Within transition-state theory on r2SCAN+rVV10, one Kr atom in amorphous Al2SiO5 (at one cell's bottleneck, in a ring of 4 Al, 2 Si and 6 O atoms, centred 1.37 Å from the nearest atom of the undisturbed glass, closest contact Kr to Al 2.60 Å) (remark: not checked against measurements; a learned potential made the glass; bonds of the glass change; uncertain by an order of magnitude or more; a real film may be far more permeable) is found to have a log₁₀ gas permeability in mol·m/(m²·s·Pa), that cell, dilute limit, 25 °C of -92.9, a log₁₀ gas permeability in mol·m/(m²·s·Pa), that cell, dilute limit, 200 °C of -64.0, a log₁₀ gas permeability in mol·m/(m²·s·Pa), that cell, dilute limit, 400 °C of -49.3 and a log₁₀ gas permeability in mol·m/(m²·s·Pa), that cell, dilute limit, 900 °C of -34.4.

Hf-site Al paired with O-site F in ferroelectric orthorhombic HfO$_{2}$ (charge -1, spin 1/2, on the O site with 3 Hf at a mean 2.10 Å, about C1 symmetry, nucleus: Hf with 6 O at 2.05 to 2.38 Å and 1 F at 2.47 Å, with the most spin) was studied in hybrid DFT (HSE06) (remark: this charge is never the stable one; the electron may be partly the host's own), where its ∫(ρ↑ − ρ↓) dV over the atom's Voronoi cell equals 0.269 electrons, its local s-channel spin population (PAW-sphere projection) equals 0.002 electrons, its site-projected net spin of p character (PAW sphere) equals 0.003 electrons and its integrated d spin density inside the atomic PAW sphere equals 0.228 electrons.

A freestanding (110) thin film (t = 2.94 nm) of tetragonal MoSi$_{2}$ (I4/mmm) (13 layers of atoms, upper face decorated with ordered fluorine adatoms (5.6 nm⁻²), J ∥ [1$\bar{1}$$\bar{1}$], T = 300 K) was studied in DFT (r2SCAN) (remark: not checked against measurements), where its width-normalized ballistic conductance at ΔE$_{F}$ = -0.2 eV equals 8.58 G₀/nm, its width-normalized ballistic conductance at ΔE$_{F}$ = -0.1 eV equals 7.12 G₀/nm, its width-normalized ballistic conductance at ΔE$_{F}$ = +0.1 eV equals 7.81 G₀/nm and its width-normalized ballistic conductance at ΔE$_{F}$ = +0.2 eV equals 7.31 G₀/nm.

The metal atom (of those within 4 Å) whose 1s level changes most at interstitial H (charge +1) in amorphous gallium-zinc oxide (1:1 Ga:Zn) was studied in HSE06 ΔSCF on r2SCAN geometries (remark: not checked against measurements; a learned potential made the glass; without the cell's charged background, about 0.2 eV higher per unit of positive charge; some sites include a lasting rearrangement of the glass), where its Zn 2p CLS (min. of 14 Zn sites, site BE minus average Zn BE in the defect-free film) equals -0.21 eV and its ΔBE(Zn 2p) relative to the Zn mean in the defect-free film (max of 14 Zn sites) equals 0.94 eV.